Relaxed structures from a DFT study of interstitial H near the interface of Al2O3 on As-terminated GaAs(001)

They can include metastable forms and reference structures, such as a clean host or a free molecule. Learned potentials proposed many of the starting structures, and made any amorphous part.

A periodic cell (Al112As112Ga96H9O156, net moment 1 μB), relaxed in HSE06:
485
Lattice="11.3358 11.3358 0 -11.3358 11.3358 0 -0.0883 -0.3394 31.3893" pbc="T T T"
As -1.709 3.459 0.026
As -1.709 14.788 0.036
As -10.021 12.081 0.211
As 1.091 17.861 0.239
As 1.135 6.51 0.278
As -3.763 7.32 0.304
H -8.313 14.277 0.256
As 3.611 14.863 0.264
As -3.892 18.525 0.301
As 0.892 11.738 0.369
As -7.233 15.348 0.364
H 0.032 16.804 0.51
As -1.087 21.411 0.455
H 0.083 5.449 0.559
As -0.98 10.028 0.555
As 4.867 10.143 0.7
As -6.4 10.158 0.756
As -4.715 11.945 0.918
As 6.558 11.925 0.896
Ga -2.741 5.278 1.386
Ga -2.749 16.598 1.413
Ga -0.11 2.5 1.545
Ga -0.148 13.879 1.621
Ga 5.384 14.013 1.727
Ga 2.708 16.647 1.667
Ga -0.041 19.5 1.679
Ga 2.743 5.401 1.818
Ga 0.055 8.071 1.806
Ga -8.476 11.103 1.813
Ga -5.393 8.177 1.885
Ga 5.892 8.188 1.874
Ga 2.778 11.014 1.867
Ga -5.852 14.007 1.898
Ga 8.583 10.918 2.01
Ga -2.715 10.954 2.081
As 7.078 15.315 2.98
As 4.25 18.098 3.029
As 1.354 3.856 3.124
As -1.475 6.68 3.114
As 4.261 6.819 3.145
As 1.34 15.217 3.143
As -4.193 15.331 3.086
As -1.47 18.049 3.081
As 1.453 20.885 3.12
As 1.46 9.493 3.249
As 9.959 12.497 3.224
As -7.162 12.508 3.327
As -1.366 12.516 3.302
As 4.136 12.506 3.267
As 7.155 9.55 3.43
As -4.148 9.549 3.453
Ga -0.032 5.3 4.549
Ga 8.451 13.911 4.535
Ga -5.658 16.693 4.547
Ga -0.05 16.67 4.543
Ga 5.661 16.677 4.483
Ga 2.857 19.477 4.547
Ga 0.029 10.983 4.636
Ga 5.624 11.049 4.647
Ga -2.873 13.915 4.631
Ga 0.032 22.326 4.569
Ga -2.75 8.05 4.724
Ga 2.877 8.13 4.684
Ga -5.678 11.045 4.683
Ga -8.602 13.903 4.691
Ga 2.726 13.89 4.673
Ga -2.763 19.397 4.694
As -1.462 3.934 6.013
As -4.291 6.693 6.035
As 1.408 6.695 6.016
As -7.11 9.575 6.02
As 7.078 12.473 6.005
As -7.09 15.302 6.018
As -1.438 15.295 6.05
As 4.242 15.3 5.986
As 1.419 18.065 5.967
As -1.368 20.909 6.025
As -1.371 9.559 6.067
As 4.24 9.608 6.074
As -9.952 12.402 6.061
As 1.393 12.41 6.087
As -4.249 12.463 6.06
As -4.271 18.054 6.066
Ga -0.053 2.492 7.442
Ga -5.681 8.166 7.437
Ga 8.505 11.009 7.41
Ga 5.647 13.875 7.422
Ga 2.826 16.686 7.437
Ga 0.036 19.487 7.427
Ga -2.862 5.315 7.47
Ga 2.827 5.336 7.478
Ga 0.035 8.135 7.461
Ga 5.667 8.181 7.467
Ga -8.513 10.994 7.466
Ga -2.828 10.998 7.452
Ga 2.824 11.009 7.505
Ga -0.041 13.839 7.466
Ga -5.693 13.872 7.451
Ga -2.855 16.663 7.496
As 1.389 3.898 8.865
As -1.429 6.749 8.86
As 4.238 6.773 8.889
As -4.26 9.58 8.861
As 1.413 9.558 8.894
As 7.093 9.602 8.864
As -7.089 12.432 8.864
As -1.437 12.415 8.896
As 9.89 12.414 8.88
As 4.26 12.453 8.871
As -4.277 15.249 8.901
As 7.057 15.247 8.887
As 1.406 15.253 8.863
As -1.41 18.102 8.859
As 4.236 18.103 8.872
As 1.414 20.896 8.876
Ga -0.033 5.319 10.283
Ga -2.845 8.156 10.288
Ga 2.823 8.167 10.331
Ga -5.658 11.026 10.284
Ga -0.025 10.963 10.297
Ga 5.686 11.04 10.287
Ga -8.519 13.829 10.293
Ga -2.864 13.827 10.316
Ga 2.826 13.847 10.299
Ga 8.472 13.831 10.306
Ga -5.676 16.696 10.302
Ga -0.022 16.664 10.282
Ga 5.658 16.695 10.292
Ga -2.829 19.507 10.285
Ga 2.824 19.502 10.314
Ga -0.024 22.302 10.281
As -1.487 3.955 11.718
As -4.24 6.741 11.735
As 1.39 6.714 11.715
As -7.088 9.617 11.691
As -1.465 9.566 11.735
As 4.252 9.628 11.692
As -9.936 12.379 11.68
As 1.405 12.385 11.679
As -7.097 15.28 11.7
As -1.48 15.292 11.712
As 4.245 15.291 11.71
As -4.23 18.086 11.726
As 1.404 18.054 11.714
As -1.453 20.913 11.736
As -4.243 12.404 11.754
As 7.098 12.418 11.758
Ga -0.074 2.46 13.02
Ga -0.078 13.791 13.02
Ga -0.075 8.089 13.114
Ga -5.643 8.224 13.08
Ga 5.703 8.234 13.069
Ga -8.492 11.016 13.142
Ga 2.843 11.022 13.145
Ga -5.642 13.903 13.107
Ga 5.7 13.914 13.116
Ga -0.059 19.432 13.107
Ga 2.809 5.316 13.158
Ga -2.842 10.979 13.221
Ga 8.505 10.995 13.219
Ga -2.875 16.671 13.242
Ga 2.814 16.658 13.169
Ga -2.88 5.333 13.256
As 1.371 3.779 14.447
As 1.366 15.116 14.443
As 4.303 6.822 14.477
As 1.377 9.509 14.458
As -7.073 12.528 14.497
As 4.262 12.539 14.498
As 4.303 18.154 14.507
As 1.387 20.846 14.465
As -4.298 9.545 14.632
As 7.046 9.56 14.619
As -1.385 12.429 14.553
As 9.962 12.44 14.558
As -1.424 6.735 14.685
As -4.288 15.225 14.683
As 7.049 15.228 14.707
As -1.413 18.072 14.661
Ga -0.099 5.041 15.924
Ga 2.832 8.175 15.889
Ga 0.102 10.973 15.921
Ga -5.678 11.133 15.925
Ga 5.661 11.141 15.918
Ga -0.11 16.375 15.914
Ga 2.832 19.517 15.911
Ga 0.123 22.323 15.92
Ga -8.532 13.835 16.003
Ga 2.797 13.843 16.001
Ga -5.833 16.665 16
Ga 5.499 16.656 16.038
Ga -2.797 8.231 16.143
Ga -2.805 13.763 16.102
Ga 8.552 13.774 16.116
Ga -2.771 19.579 16.105
As 1.952 6.07 16.999
As 1.933 17.404 17.004
As 3.673 10.214 17.137
As 9.556 10.193 17.143
As -7.657 10.211 17.168
As -1.8 10.19 17.161
As 3.714 4.37 17.426
As -9.463 11.947 17.419
As 1.861 11.941 17.401
As 3.689 15.705 17.443
As -1.189 3.595 17.539
As -4.267 6.676 17.535
As -1.211 14.925 17.518
As -4.255 18.036 17.454
As -4.311 12.359 17.577
As 7.039 12.359 17.572
H -5.411 13.435 17.758
H 5.946 13.44 17.768
H 1.518 6.358 18.413
H 1.472 17.67 18.42
Al -2.621 5.202 18.626
Al -2.658 16.537 18.573
Al -1.345 9.841 19.428
Al -1.306 21.188 19.407
Al -7.124 10.252 19.515
Al 4.199 10.291 19.48
Al 6.363 7.447 19.627
O -1.59 6.098 19.742
Al -4.955 7.381 19.743
O -1.619 17.439 19.674
O -0.455 19.669 19.943
O -0.486 8.337 19.962
O -6.291 8.722 20.025
O 5.042 8.775 19.98
O -2.975 10.118 20.146
O 8.4 10.143 20.109
O -6.049 11.599 20.141
O 5.269 11.641 20.077
O -3.155 4.341 20.189
O 5.038 6.301 20.188
O -8.778 10.301 20.231
O 2.53 10.283 20.17
Al 7.256 11.478 20.241
O -3.179 15.666 20.151
O 2.171 7.459 20.278
Al -4.096 11.458 20.287
O 2.698 13.314 20.268
O 2.217 18.818 20.259
Al 1.139 9.059 20.399
O 0.023 10.649 20.439
Al 1.452 11.893 20.413
O -8.625 13.284 20.355
O -5.877 14.532 20.411
O 5.465 14.582 20.432
Al 1.165 20.399 20.415
O 0.049 21.981 20.446
O -6.23 6.253 20.475
Al -9.873 11.889 20.503
Al 3.909 7.582 20.636
O -3.105 12.925 20.585
O 8.247 12.941 20.572
Al -6.914 13.092 20.644
Al 4.416 13.137 20.574
O 0.234 13.284 20.612
O 0.341 15.955 20.623
O 0.251 1.949 20.674
O 0.345 4.621 20.743
Al -7.41 7.55 20.724
O 7.703 7.755 20.734
O 2.811 4.628 20.766
O -3.612 7.729 20.825
Al -4.111 14.395 20.821
Al 7.234 14.402 20.829
O 2.827 15.999 20.819
Al 1.539 17.227 20.791
Al 4.58 4.735 20.888
Al 1.555 5.874 20.895
Al 1.511 14.586 20.949
Al -1.467 16.088 20.901
Al -1.779 18.754 20.882
Al 1.522 3.245 21.016
Al -1.46 4.754 20.98
Al -1.761 7.415 20.951
Al 4.576 16.024 21.145
Al -1.373 1.65 21.322
Al -1.371 12.981 21.291
Al 7.848 9.247 21.804
Al -3.488 9.229 21.873
O -1.664 3.255 22.099
O 7.17 10.917 22.081
O -1.671 14.596 22.056
O -1.609 17.395 22.142
O -1.77 20.215 22.123
O -1.578 6.064 22.218
O -1.755 8.907 22.167
O 1.021 9.022 22.174
O -4.145 10.916 22.159
O 1.025 20.367 22.188
O 1.751 11.946 22.284
O 4.366 13.04 22.344
O 3.777 7.752 22.378
Al -0.424 10.124 22.394
O -9.601 11.957 22.385
O -6.954 12.986 22.425
Al -0.451 21.432 22.392
O 4.931 4.949 22.544
O -7.583 7.735 22.457
O -1.218 11.739 22.521
O 10.095 11.707 22.512
O 1.321 17.681 22.508
O 1.463 6.319 22.638
O -4.356 14.205 22.613
O 6.99 14.234 22.601
O 4.114 10.246 22.936
O 1.457 14.758 22.892
O 4.83 15.849 22.86
O 1.536 3.438 23.003
Al 2.103 7.946 22.998
Al 3.384 11.728 23.019
Al 2.052 19.227 23.018
O 6.675 8.528 23.126
O -7.221 10.246 23.085
Al -8 11.702 23.133
O -4.678 8.527 23.2
Al 4.942 8.829 23.215
Al -6.419 8.804 23.317
Al -2.793 3.044 23.438
Al 5.428 13.93 23.439
Al -2.769 14.378 23.415
Al -5.786 13.671 23.512
Al 1.324 13.114 23.578
Al 1.34 1.799 23.699
Al 7.48 11.542 23.718
Al 1.306 16.375 23.699
Al -3.78 11.5 23.79
Al 1.406 5.038 23.853
Al -1.776 5.912 23.944
Al -1.791 17.279 23.861
Al 4.725 5.194 24.19
O -0.107 10.338 24.191
O 8.593 12.859 24.235
O -0.208 21.604 24.2
O 5.975 12.241 24.339
O -2.714 12.873 24.254
O -2.852 15.861 24.313
O -2.852 4.498 24.374
O -2.628 18.703 24.439
O -2.582 7.373 24.469
O 8.599 10.389 24.55
Al 9.999 11.715 24.548
O -5.298 12.205 24.456
O 2.715 12.436 24.502
O -0.104 1.779 24.638
O -2.648 10.392 24.598
Al -1.274 11.735 24.563
O -8.621 12.419 24.633
O -0.047 13.133 24.626
Al 4.587 16.367 24.593
O -0.246 16.702 24.63
O 2.752 16.913 24.584
O -0.205 5.351 24.704
O 2.077 8.465 24.666
O -6.346 14.821 24.71
O 2.02 19.755 24.679
O 2.975 5.468 24.764
Al -4.616 7.665 24.847
Al 6.729 7.683 24.771
O 4.924 8.212 24.872
O 4.955 14.635 24.948
O -5.077 5.934 25.017
O -6.423 8.287 24.996
O -5.099 17.275 25.024
Al -2.257 20.207 25.328
Al -2.215 8.85 25.359
Al 0.788 9.496 25.394
Al 0.711 20.764 25.381
Al -3.86 4.888 25.826
Al 3.499 8.925 25.794
Al -7.919 9.018 25.847
Al -3.785 16.276 25.777
O 4.235 10.539 25.94
Al 5.581 11.666 25.973
O -7.17 10.617 26.148
Al -5.768 11.635 26.087
O 7.528 8.486 26.24
Al 2.842 11.835 26.188
O -3.763 8.504 26.274
O -0.602 8.731 26.282
O -0.67 20.014 26.284
Al -0.115 1.982 26.43
O -9.505 10.245 26.375
O 1.905 10.3 26.419
Al -8.637 11.838 26.418
Al -0.023 13.305 26.413
Al -6.393 14.674 26.442
Al 2.725 17.348 26.374
O -1.037 11.835 26.512
O 10.245 11.815 26.514
O 4.137 16.347 26.473
Al -0.506 16.444 26.467
Al -0.533 5.113 26.551
O -2.386 5.621 26.589
Al 2.824 5.843 26.559
O -2.328 16.966 26.585
Al 4.725 14.696 26.722
O 1.612 1.983 26.783
O 4.438 12.815 26.817
O -6.779 12.983 26.829
O 1.701 13.17 26.822
O -4.685 15.119 26.813
O 3.255 7.563 26.948
O 6.959 11.366 26.898
O -0.725 14.795 26.944
O -0.832 3.455 27.006
O 1.151 5.552 26.959
O -4.372 11.305 26.965
O 6.543 15.164 26.953
O 1.133 16.925 26.951
O 3.155 18.99 26.971
O 3.952 4.588 27.131
Al 7.65 8.336 27.966
Al -3.629 8.404 28.002
Al -0.221 8.678 28.101
Al -0.286 19.951 28.112
Al -1.004 11.626 28.284
Al 10.272 11.576 28.284
Al -2.534 5.659 28.363
O 3.78 14.47 28.405
Al -2.504 16.971 28.37
O -3.929 6.742 28.492
O -8.702 11.898 28.469
O -3.952 18 28.455
Al 1.687 2.292 28.588
O -0.81 5.576 28.573
O -1.929 8.605 28.611
Al 6.917 11.474 28.607
Al 1.712 13.666 28.564
Al -4.486 14.842 28.638
O -2.006 19.872 28.599
O -0.178 1.703 28.711
O 1.046 7.618 28.653
Al 2.951 7.705 28.741
O 0.203 10.327 28.67
Al -4.39 11.427 28.681
Al -6.911 12.653 28.692
Al 4.441 12.715 28.727
O -0.142 13.097 28.702
Al 6.8 14.904 28.724
O -0.794 16.826 28.656
O 1.015 18.922 28.664
O 0.134 21.601 28.654
O -2.84 15.32 28.821
Al 2.958 18.995 28.761
O -2.874 4.036 28.883
Al 0.999 5.72 28.901
O -5.097 13.234 28.922
Al 1.039 17.052 28.907
Al -0.844 3.487 29.042
O 2.845 5.9 29.032
O 5.142 11.089 28.983
O 6.234 13.257 28.954
O -7.9 14.115 28.973
O 0.969 3.868 29.119
Al 3.899 4.472 29.089
O -6.195 11.07 29.052
O -2.527 11.33 29.125
O 8.724 11.261 29.085
O 2.665 12.213 29.062
Al -0.794 14.862 29.056
O 1.061 15.206 29.126
O 2.906 17.2 29.058
O 6.994 9.439 29.197
O -4.218 9.525 29.247
O -5.669 16.102 29.214
O 4.823 7.712 29.275
O -6.491 7.758 29.305
O 2.987 9.414 29.335
O -8.398 9.342 29.413
Al -9.59 10.658 29.423
O 5.663 16.185 29.403
Al 1.783 10.716 29.546
Al 3.906 15.803 29.622
Al 6.065 6.466 29.715
Al 4.851 9.492 29.69
Al -5.224 6.555 29.757
Al -6.595 9.503 29.771
Al 8.686 9.636 29.972
Al -2.526 9.705 29.976
H 6.839 11.76 30.828
H -4.45 11.847 30.854

A periodic cell (Al112As112Ga96H9O156, charge -1), relaxed in HSE06:
485
Lattice="11.3358 11.3358 0 -11.3358 11.3358 0 -0.0883 -0.3394 31.3893" pbc="T T T"
As -1.688 3.45 0.023
As -1.715 14.79 0.035
H -8.855 13.27 0.124
As 1.059 17.861 0.234
As 1.131 6.508 0.253
As -3.768 7.315 0.304
As 3.608 14.88 0.259
As -7.471 15.084 0.299
As -3.887 18.549 0.328
As 0.881 11.74 0.372
As -9.918 12.184 0.364
H 0.056 5.457 0.494
As -0.991 10.025 0.548
H 0.016 16.783 0.487
As -1.125 21.435 0.488
As 4.849 10.134 0.711
As -6.416 10.157 0.753
As -4.721 11.933 0.909
As 6.532 11.916 0.917
Ga -2.742 5.262 1.375
Ga -2.796 16.589 1.406
Ga -0.165 2.45 1.607
Ga -0.165 13.875 1.622
Ga -0.143 19.492 1.64
Ga 2.712 5.306 1.729
Ga 5.367 14.011 1.729
Ga 2.683 16.652 1.662
Ga 0.051 8.06 1.795
Ga -5.867 14.026 1.79
Ga 5.854 8.144 1.875
Ga -5.406 8.175 1.875
Ga -8.467 11.049 1.938
Ga 2.764 11.007 1.866
Ga 8.53 10.858 2.026
Ga -2.728 10.945 2.078
As 7.068 15.306 2.981
As 4.233 18.097 3.027
As 1.32 3.836 3.135
As -1.481 6.67 3.109
As 4.211 6.75 3.102
As 1.324 15.214 3.143
As -4.225 15.307 3.067
As -1.504 18.023 3.086
As 1.399 20.831 3.131
As 1.447 9.482 3.245
As -7.129 12.53 3.327
As -1.379 12.506 3.302
As 4.115 12.503 3.271
As 9.89 12.453 3.251
As 7.092 9.516 3.448
As -4.162 9.541 3.452
Ga 8.421 13.896 4.55
Ga -5.686 16.671 4.526
Ga -0.073 16.662 4.541
Ga 5.647 16.672 4.476
Ga -0.045 5.287 4.554
Ga 0.016 10.971 4.633
Ga -2.897 13.905 4.618
Ga 2.831 19.461 4.553
Ga 0.006 22.306 4.572
Ga -2.761 8.04 4.715
Ga 2.861 8.086 4.656
Ga -5.681 11.048 4.686
Ga 5.592 11.035 4.655
Ga -8.614 13.888 4.683
Ga 2.707 13.887 4.673
Ga -2.794 19.377 4.691
As -1.483 3.924 6.018
As -4.304 6.686 6.034
As 1.388 6.684 6.02
As -7.126 9.571 6.012
As 7.047 12.459 6.015
As -7.109 15.289 6.018
As -1.459 15.281 6.046
As 4.227 15.295 5.986
As 1.4 18.048 5.976
As -1.396 20.889 6.027
As -1.386 9.55 6.067
As 4.208 9.579 6.063
As -9.968 12.387 6.055
As 1.377 12.401 6.087
As -4.254 12.455 6.07
As -4.3 18.029 6.06
Ga -0.068 2.479 7.436
Ga -5.698 8.162 7.43
Ga 8.483 10.994 7.409
Ga 5.624 13.865 7.426
Ga 2.809 16.675 7.44
Ga 0.013 19.474 7.427
Ga -2.879 5.305 7.472
Ga 2.812 5.324 7.475
Ga 0.019 8.126 7.461
Ga 5.646 8.164 7.457
Ga -8.53 10.983 7.462
Ga -2.837 10.989 7.456
Ga 2.804 10.989 7.498
Ga -0.06 13.829 7.462
Ga -5.709 13.863 7.45
Ga -2.878 16.648 7.49
As 1.373 3.886 8.864
As -1.444 6.739 8.863
As 4.221 6.762 8.889
As 1.395 9.548 8.899
As -4.274 9.572 8.862
As 7.072 9.586 8.861
As -7.104 12.421 8.864
As -1.449 12.407 8.902
As 4.239 12.436 8.869
As 9.873 12.401 8.876
As -4.293 15.238 8.905
As 1.389 15.241 8.863
As 7.038 15.236 8.888
As -1.431 18.087 8.858
As 4.221 18.097 8.87
As 1.396 20.884 8.874
Ga -0.046 5.308 10.282
Ga -2.857 8.15 10.287
Ga 2.81 8.157 10.331
Ga -5.672 11.02 10.284
Ga -0.037 10.955 10.3
Ga 5.67 11.027 10.284
Ga -8.533 13.82 10.292
Ga -2.878 13.82 10.318
Ga 2.81 13.833 10.295
Ga 8.456 13.818 10.303
Ga -5.691 16.688 10.302
Ga -0.04 16.654 10.281
Ga 5.643 16.688 10.289
Ga -2.848 19.494 10.283
Ga 2.806 19.494 10.313
Ga -0.041 22.291 10.277
As -1.502 3.943 11.715
As -4.254 6.734 11.73
As 1.379 6.704 11.717
As -7.102 9.61 11.69
As -1.476 9.56 11.736
As 4.24 9.617 11.694
As -9.951 12.368 11.677
As 1.394 12.377 11.682
As -7.11 15.272 11.701
As -1.495 15.286 11.716
As 4.231 15.28 11.704
As 1.384 18.046 11.715
As -4.247 18.077 11.73
As -1.47 20.901 11.733
As -4.256 12.398 11.758
As 7.084 12.403 11.757
Ga -0.09 2.446 13.017
Ga -0.087 13.787 13.019
Ga -0.083 8.084 13.113
Ga -5.653 8.22 13.076
Ga 5.688 8.223 13.077
Ga -8.507 11.009 13.141
Ga 2.836 11.015 13.144
Ga -5.654 13.9 13.11
Ga 5.686 13.905 13.111
Ga -0.08 19.423 13.111
Ga -2.894 5.325 13.248
Ga 2.8 5.308 13.161
Ga -2.849 10.977 13.223
Ga 8.49 10.98 13.22
Ga 2.802 16.65 13.162
Ga -2.891 16.666 13.248
As 1.357 3.768 14.439
As 1.36 15.109 14.441
As 4.294 6.81 14.492
As 1.375 9.501 14.458
As -7.087 12.525 14.495
As 4.254 12.53 14.498
As 4.293 18.147 14.498
As 1.373 20.836 14.462
As -4.307 9.542 14.628
As 7.034 9.546 14.628
As -1.388 12.426 14.554
As 9.948 12.426 14.558
As -1.438 6.729 14.673
As -4.3 15.221 14.692
As 7.036 15.222 14.698
As -1.435 18.068 14.673
Ga -0.115 5.035 15.908
Ga 2.828 8.176 15.9
Ga 0.105 10.969 15.918
Ga -5.685 11.133 15.918
Ga 5.657 11.137 15.92
Ga -0.114 16.374 15.91
Ga 2.826 19.512 15.904
Ga 0.105 22.305 15.922
Ga -8.547 13.832 16.001
Ga 2.791 13.836 16.002
Ga -5.848 16.651 16.025
Ga 5.488 16.652 16.029
Ga -2.803 8.225 16.134
Ga -2.802 13.765 16.102
Ga 8.534 13.765 16.107
Ga -2.799 19.565 16.135
As 1.929 6.066 16.993
As 1.928 17.404 16.998
As -7.657 10.203 17.157
As -1.793 10.176 17.15
As 3.681 10.205 17.153
As 9.544 10.178 17.157
As 3.683 4.365 17.436
As -9.472 11.933 17.409
As 1.865 11.933 17.406
As 3.682 15.703 17.44
As -1.203 3.59 17.519
As -4.279 6.676 17.52
As -1.205 14.926 17.517
As -4.28 18.014 17.513
As -4.301 12.352 17.565
As 7.034 12.356 17.571
H -5.396 13.433 17.757
H 5.939 13.438 17.76
H 1.469 6.338 18.406
H 1.47 17.678 18.412
Al -2.629 5.205 18.6
Al -2.632 16.543 18.595
Al -1.308 9.84 19.415
Al -1.305 21.178 19.422
Al -7.109 10.255 19.504
Al 4.229 10.256 19.5
O -1.596 6.109 19.707
Al -4.948 7.387 19.733
Al 6.389 7.387 19.726
O -1.598 17.447 19.7
O -0.446 8.332 19.954
O -6.284 8.721 20.011
O 5.052 8.72 20.004
O -0.442 19.668 19.958
O -2.937 10.127 20.121
O 8.401 10.13 20.127
O -6.039 11.616 20.093
O 5.297 11.618 20.097
O -3.146 4.335 20.162
O 2.221 7.475 20.246
O -8.772 10.299 20.189
O 2.563 10.296 20.178
O -3.15 15.673 20.157
Al -4.068 11.463 20.272
Al 7.268 11.464 20.282
O -8.616 13.316 20.279
O 2.725 13.32 20.27
O 2.226 18.818 20.252
Al 1.178 9.066 20.398
O 0.057 10.649 20.418
Al -9.863 11.899 20.429
Al 1.479 11.9 20.414
O -5.86 14.573 20.424
O 5.479 14.58 20.431
Al 1.179 20.405 20.409
O 0.057 21.985 20.425
O -6.216 6.254 20.467
O 5.117 6.252 20.452
O 0.254 1.955 20.62
O 0.356 4.623 20.642
O -3.078 12.935 20.559
O 8.256 12.936 20.572
Al -6.899 13.121 20.58
Al 4.441 13.127 20.581
O 0.261 13.293 20.61
O 0.36 15.965 20.632
Al -7.402 7.55 20.717
Al 3.932 7.546 20.703
O 2.84 4.668 20.825
Al 1.55 5.895 20.812
O -3.598 7.744 20.799
O 7.739 7.745 20.792
Al -4.089 14.4 20.811
Al 7.249 14.403 20.824
O 2.844 16.01 20.824
Al 1.552 17.237 20.812
Al -1.45 4.757 20.937
Al -1.749 7.42 20.925
Al -1.447 16.096 20.928
Al -1.748 18.757 20.922
Al 1.527 3.254 20.966
Al 1.533 14.597 20.952
Al 4.591 4.689 21.134
Al 4.593 16.028 21.146
Al -1.354 1.657 21.302
Al -1.351 12.995 21.284
Al -3.467 9.242 21.856
Al 7.87 9.241 21.855
O -1.646 3.267 22.077
O -1.735 8.904 22.144
O -4.129 10.923 22.11
O 7.205 10.921 22.117
O -1.641 14.602 22.06
O -1.735 20.237 22.145
O -1.597 6.056 22.183
O 1.052 9.043 22.17
O -1.591 17.393 22.178
O 1.053 20.382 22.182
O -9.569 11.955 22.298
O 1.777 11.954 22.284
O -6.938 13.03 22.348
O 4.397 13.04 22.35
O 3.764 7.723 22.435
Al -0.407 10.123 22.38
Al -0.411 21.455 22.399
O 1.331 6.36 22.526
O -7.571 7.725 22.45
O -1.192 11.739 22.494
O 10.142 11.735 22.508
O 1.333 17.7 22.526
O -4.323 14.238 22.587
O 7.01 14.247 22.598
O -6.478 15.864 22.846
O 1.47 3.433 22.91
O 4.144 10.245 22.941
O 1.478 14.778 22.896
O 4.851 15.862 22.86
Al 2.073 7.91 23.015
O -7.196 10.246 22.955
Al -7.936 11.726 23.029
Al 3.408 11.728 23.023
Al 2.072 19.249 23.03
O -4.656 8.533 23.17
O 6.679 8.525 23.158
Al -6.397 8.817 23.277
Al 4.94 8.814 23.262
Al -2.769 3.061 23.427
Al -5.884 13.94 23.435
Al 5.448 13.949 23.446
Al -2.764 14.398 23.409
Al 1.336 1.788 23.597
Al 1.346 13.131 23.57
Al 1.311 5.052 23.721
Al -3.812 11.563 23.738
Al 7.516 11.561 23.748
Al 1.314 16.392 23.718
Al -1.797 5.932 23.91
Al -1.789 17.275 23.905
O -0.13 10.33 24.182
O -2.691 12.886 24.224
O 8.636 12.881 24.236
O -0.142 21.654 24.201
O -2.84 15.85 24.347
O -2.847 4.511 24.371
O -5.311 12.27 24.356
O 6.013 12.276 24.354
O -2.577 7.395 24.455
Al -1.284 11.745 24.53
O -8.593 12.459 24.503
O 2.742 12.47 24.494
O -2.575 18.733 24.457
O -0.041 1.782 24.639
Al 4.606 5.054 24.579
O 2.769 5.596 24.592
O -2.673 10.418 24.553
O 8.652 10.414 24.565
Al 10.042 11.738 24.559
O -0.031 13.131 24.608
Al 4.606 16.394 24.596
O 2.766 16.938 24.595
O -0.237 5.363 24.658
O 2.063 8.49 24.663
O -0.231 16.706 24.658
O 2.059 19.822 24.682
Al -4.591 7.675 24.82
Al 6.742 7.669 24.808
O 4.931 8.247 24.929
O -6.403 8.254 24.946
O -6.387 14.654 24.93
O -5.046 5.944 25.018
O 4.964 14.661 24.952
O -5.047 17.272 25.005
Al -2.21 8.892 25.332
Al -2.218 20.226 25.349
Al 0.784 9.524 25.391
Al 0.774 20.853 25.416
Al -3.836 4.903 25.838
Al -7.853 9.012 25.813
Al 3.487 9.008 25.795
Al -3.828 16.231 25.812
O 4.248 10.602 25.936
O -7.088 10.604 25.958
Al -5.717 11.697 25.986
Al 5.603 11.712 25.987
Al -8.48 11.885 26.198
Al 2.858 11.885 26.182
O -3.749 8.521 26.26
O 7.563 8.515 26.253
O -0.598 8.754 26.282
O -0.61 20.09 26.307
Al -0.028 1.965 26.432
Al 2.749 6.023 26.385
O -9.422 10.349 26.396
O 1.919 10.348 26.382
Al -0.016 13.318 26.388
Al 2.742 17.371 26.389
O 4.169 5.032 26.474
Al -0.511 5.114 26.5
O -1.023 11.846 26.497
O 10.296 11.828 26.524
O 4.162 16.383 26.478
Al -0.503 16.46 26.503
O -2.343 5.622 26.604
O -2.345 16.951 26.589
Al -6.581 14.718 26.704
Al 4.74 14.729 26.728
O 1.716 1.899 26.783
O -6.851 12.861 26.816
O 4.454 12.858 26.825
O 1.708 13.204 26.814
O 1.149 5.602 26.949
O 3.175 7.682 26.946
O -4.348 11.374 26.918
O 6.979 11.406 26.911
O -4.751 15.139 26.91
O -0.727 3.461 26.973
O -0.712 14.8 26.955
O 6.559 15.184 26.959
O 1.15 16.949 26.963
O 3.174 19.025 26.969
Al -3.601 8.399 27.985
Al 7.694 8.392 27.979
Al -0.2 8.683 28.101
Al -0.239 20.031 28.14
Al -0.988 11.64 28.267
Al 10.311 11.631 28.306
Al -2.494 5.653 28.384
O -7.578 14.479 28.412
O 3.782 14.502 28.408
Al -2.503 16.986 28.367
Al 1.781 2.377 28.521
O -3.903 6.74 28.487
O -3.904 18.064 28.487
O -0.77 5.511 28.632
O -1.907 8.595 28.612
Al -4.378 11.444 28.632
Al 6.935 11.496 28.624
Al 1.71 13.689 28.561
O -0.783 16.853 28.622
O -1.962 19.956 28.601
O -0.113 1.757 28.688
O 1.059 7.619 28.67
Al 2.984 7.715 28.742
O 0.217 10.337 28.657
Al -6.861 12.72 28.707
Al 4.447 12.748 28.736
O -0.128 13.103 28.712
Al -4.494 14.886 28.683
Al 6.811 14.926 28.734
O 1.037 18.964 28.678
O 0.198 21.68 28.706
O -2.832 15.345 28.85
Al 2.954 19.053 28.762
O -2.861 4.037 28.884
Al 1.065 5.736 28.882
O -8.635 12.206 28.945
Al 1.048 17.081 28.916
O 2.924 5.897 29.022
O -6.175 11.087 29.001
O 5.144 11.118 28.984
O -5.08 13.253 28.955
O 6.236 13.283 28.972
Al -0.763 3.522 29.056
O 1.086 3.886 29.125
O -2.514 11.339 29.098
O 8.757 11.327 29.097
O 2.667 12.237 29.057
Al -0.794 14.87 29.052
O 1.062 15.229 29.129
O 2.914 17.243 29.064
O -4.197 9.533 29.211
O 7.034 9.504 29.201
O -6.493 7.8 29.3
O 4.848 7.77 29.261
O 2.98 9.433 29.345
O -5.646 16.181 29.275
O -8.397 9.431 29.392
O 5.665 16.213 29.398
Al 1.784 10.739 29.548
Al 3.948 4.517 29.576
Al -9.568 10.773 29.558
Al 3.908 15.835 29.623
Al 6.099 6.537 29.725
Al -5.221 6.585 29.742
Al 4.829 9.534 29.699
Al -6.592 9.55 29.755
Al -2.516 9.721 29.951
Al 8.717 9.697 29.987
H 6.826 11.744 30.85
H -4.439 11.782 30.844
